According to PET-OMat-S (machine-learned potential), CN4Nb4Ti in C2/m, monoclinic (+2% uniaxial strain parallel to [100]) has a cell volume per atom of 11 Å³ per atom.
At the HSE06 level, AsClMg2 in R3m, rhombohedral (under biaxial strain of +3% in the (0001) plane, other dimensions fixed) shows a calculated smallest direct gap of 0.651 eV.